Computed values

Crystal & Case & Theory & Remark & Result \\
\hline
the gas-phase protolysis WH2(O)F2 + H2 → WH3(O)F + HF & - & ωB97X-D3(BJ) (ωB97X-V for some structures) & - & activation entropy at 298 K and 1 bar (from separated reactants, singlet path) -115.3 J/(mol K); zero-point contribution to the activation enthalpy (from separated reactants, singlet path) 12.9 kJ/mol \\
interstitial H in amorphous In-Ti oxide (In:Ti = 5:1) & charge +1, as a hydroxyl whose O is bonded to In at 2.21 Å, In at 2.24 Å, In at 2.24 Å, with the next O 1.69 Å from H & r2SCAN meta-GGA & a learned potential made the glass; this method's wavenumbers just missed their lab check & harmonic O-H stretch wavenumber 3040 cm-1; O-H bond length 1.000 Å; Bader charge of H 0.62 e \\
amorphous-phase HfAl$_{2}$O$_{5}$ & reaction Al-O + H2 → Al-H + H-O of one molecule with one Al-O bond, at one 1.82 Å bond picked as typical, with the attacked Al bonded to 5 O, and the leaving O to 3 Al at angles of 98° and 132° to the bond & r2SCAN+rVV10 & this method missed its lab check on reaction energies; a learned potential made the glass; other bonds change too; the search is unsure in glasses with a metal; the attacked bond doesn't fully break & reaction energy (from the free gas and the empty glass, negative if favourable) 1.52 eV \\
In-Ga-Zn oxide (amorphous, 1:3:2 metal atomic ratio) & In atom (neighbours O at 2.02, 2.15, 2.15 and 2.61 Å; nearest metal Ga at 2.94 Å; 2.02 Å from the defect) with the most spin in its sphere at an O vacancy with one H 2.4 Å away (charge 0; as H on metal; the missing O was bonded to 2 In, 1 Ga and 1 Zn; the metals nearest to the vacant site are In at 2.0 Å, In at 2.1 Å, Ga at 2.2 Å, Zn at 2.5 Å and Zn at 3.6 Å) & HSE06 on r2SCAN geometries & not checked against measurements; a learned potential made the glass; this method's Ga and In couplings were 30 to 70% too small in two measured radicals; the isotropic part lacks core polarization; this form is never the stable one in HSE06 & isotropic ¹¹⁵In hyperfine coupling 4662 MHz; principal ¹¹⁵In hyperfine value (smallest in size) 4567 MHz; principal ¹¹⁵In hyperfine value (middle in size) 4571 MHz; principal ¹¹⁵In hyperfine value (largest in size) 4848 MHz \\
gaseous ZnMe(OiPr) & name: isopropoxo(methyl)zinc & binary-encounter-Bethe (BEB) theory on G0W0 levels//ωB97X-D3(BJ) & not checked against measurements & electron-impact ionization rate coefficient (Maxwellian electrons, kT = 2 eV) 3.3e-16 m³/s; electron-impact ionization rate coefficient (Maxwellian electrons, kT = 3 eV) 2.8e-15 m³/s; electron-impact ionization rate coefficient (Maxwellian electrons, kT = 5 eV) 1.9e-14 m³/s; electron-impact ionization rate coefficient (Maxwellian electrons, kT = 10 eV) 1.1e-13 m³/s \\
polar orthorhombic (Pca21) HfO2 with La on 6.25% of the cation sites and H on 3.12% of the anion sites & stress-free, one quasi-random Hf30La2O62H2 cell & r2SCAN+rVV10 & - & density 10.200 g/cm³; effective polar phonon frequency 311 cm-1 \\
fluorinated monoclinic HfO2(-111), with 18.3 F per nm², then modified (O replaced by 2 F: 2.3 per nm²) & recoil ejection of HfF4 from the surface, kick along the outward normal to the group HfF4 as a whole with ligands that it shared with its neighbours, which has 3 Hf-F and 2 F-Hf bonds to the surface and whose Hf lies 1.52 Å below the highest atom, 1.31 nm² cell at 0 K & r2SCAN meta-GGA & not checked against measurements & frozen-atom removal energy (to take neutral HfF4 far away with every atom frozen) 10.63 eV \\
rhombohedral perovskite LaAlO$_{3}$ & lanthanum-site vacancy adjacent to oxygen-site fluorine, charge -2, atom: Al with 5 O at 1.86 to 1.91 Å and 1 F at 1.98 Å, 2.0 Å from the defect & r2SCAN meta-GGA & - & Bader charge of Al (ground state) 2.52 e; change in the Bader charge of Al (from the perfect crystal) 0.00 e \\
MeSH adsorbed on Si(111), with one H on each top Si atom & coverage 0.87 per nm², intact & r2SCAN+rVV10 & - & shortest nonbonded distance from adsorbate S to surface H 3.05 Å; largest change in C-H bond length on adsorption 0.002 Å; largest change in S-C bond length on adsorption -0.001 Å; largest change in S-H bond length on adsorption 0.000 Å \\
bare Pt(111) substrate & ordered monolayer of the sulfonic acid C8H18O3S (R-SO3H → RSO3* + ½ H2, R = octyl), 3.75 molecules per nm², 1 per cell & optB88-vdW on rev-vdW-DF2 geometries & this kind of calculation missed its lab check; such changes were mostly too negative; noisy by about 0.05 eV & change in work function on coating -0.21 eV \\
V_Si near the interface of HfO$_{2}$/SiO$_{2}$ on Si(110) & 6.5 Å into the Si from interface 4, the lower (110) face of Si against SiO2, at a site bonded to 4 Si & TASK & one site in one model; a nearby site is lower; a lower state of another sort isn't counted; the same calculation in HSE06 missed its lab check & effective correlation energy U (charge +1) 0.27 eV; effective correlation energy U (charge 0) 0.75 eV; effective correlation energy U (charge -1) 0.29 eV \\
α-quartz SiO$_{2}$ & silicon-site hafnium adjacent to silicon-site arsenic, charge 0, spin 1/2, about C1 symmetry, nucleus: O with 2 Si at 1.62 to 1.63 Å, 4.23 Å from the atom with the most spin & HSE06 hybrid DFT & this charge is never the stable one & isotropic ¹⁷O hyperfine coupling a -3.77 MHz; axial ¹⁷O hyperfine coupling b (A∥ = a + 2b) -2.69 MHz; quadrupole coupling eQVzz/h of ¹⁷O -5.13 MHz; field-gradient asymmetry η 0.30; net spin on the atom (in its Voronoi cell) 0.014 electrons; net s spin on the atom (in its PAW sphere) 0.001 electrons \\
the aqueous cleavage of the Si-N bond of Si(NHSiH3)(OH)2-NHSiH3 (a cluster model of silicon nitride) by HF2⁻ with NH4⁺ & 3 further explicit waters, etchant at 1 mol/L, its parts already together, an alternative to the lowest path found, associative path & PBE0-D3(BJ)/SMD//B3LYP-D4 & this method missed its lab check; ωB97M-V's Si-N barriers are far below those from measured etch rates & Gibbs energy barrier at 25 °C (largest rise from the reactants or any minimum reached first) 52.6 kJ/mol \\
a-Si$_{2}$N$_{2}$O with 1.7 NH$_{2}$/nm², 3.4 OH/nm² and 3.4 NH/nm² & Al atom (bonded to 3 Cl, and to O of the surface) of intact adsorbed AlCl3, coverage 0.85 per nm² & PBEsol ΔSCF on r2SCAN+rVV10 geometries & not checked against measurements; one small patch, and a learned potential made the glass; the surface is metastable, as it has a lower form; a bond of the surface opens & core-level Al 2p3/2 binding-energy shift (relative to Al bonded to 3 Cl in gaseous AlCl3) -3.61 eV \\
alpha-Al$_{2}$O$_{3}$ & tantalum interstitial, net spin 0 μB at charge +3 and 1 μB at charge +2, in a metastable form at charge +2 & HISS & one charge is never the lowest (negative U); it has rearranged away from the named sites & mass-weighted displacement ΔQ between the charge states (+3/+2) 1.35 amu^½ Å; largest displacement of an atom between the charge states (+3/+2) 0.09 Å \\
the transition state for diffusion of F into the stepped Rh(211) surface & 1.4 F atoms/nm², between its most stable site up to 2.15 Å deep and that 2.15 to 4.3 Å deep & rev-vdW-DF2 & the saddle leads to a state with a displaced host atom & height of F above the clean surface's top atoms -2.82 Å; distance from F to the nearest Rh 2.03 Å; Bader charge of F -0.64 e \\